Formula & Symmetry & Functional & Absolute RPA energy difference between the ferromagnetic state and the lowest-energy competing magnetic order [meV per magnetic atom] \\
\hline
MnTcO3 & R-3 & derived from the RPA on the spins' coupling (on r2SCAN+U's orbitals) & 168 \\